hafnium iridium aluminum silicide Hf<sub>3</sub>IrAl<sub>3</sub>Si<sub>2</sub> (P-62m, #189), (10-10) facet, film thickness 22.7 Å by optB88-vdW → E<sub>vac</sub> − E<sub>F</sub> 3.85 eV
Ca<sub>2</sub>Ir<sub>2</sub>Ga intermetallic (Immm, #71), (100) facet, film thickness 4.0 Å by TM → E<sub>vac</sub> − E<sub>F</sub> 3.40 eV
Au2Cu3In (P-62m), (10-10) surface, 12.7 Å film by r2SCAN meta-GGA → E<sub>vac</sub> − E<sub>F</sub> 4.79 eV
(10-10)-oriented dimagnesium germanide surface (P-62m, #189), film thickness 12.3 Å by r2SCAN meta-GGA → E<sub>vac</sub> − E<sub>F</sub> 3.59 eV
Fe6Co (I4/mmm), (101) surface, 8.3 Å film by r2SCAN meta-GGA → E<sub>vac</sub> − E<sub>F</sub> 3.86 eV
MgZnBi intermetallic (C2/m, #12), free-standing 2D crystal, 3L by rVV10 → E<sub>vac</sub> − E<sub>F</sub> 4.15 eV
(001)-oriented vanadium tetraphosphide surface (C2/m, #12), film thickness 19.5 Å by DFT-LDA → E<sub>vac</sub> − E<sub>F</sub> 5.41 eV
Pd<sub>6</sub>Au<sub>5</sub>In intermetallic (Immm, #71), (001) facet, film thickness 6.2 Å by DFT (PBEsol) (remark: doubtful: the k-mesh, or the interpolation on it, may be too coarse) → E<sub>vac</sub> − E<sub>F</sub> 5.27 eV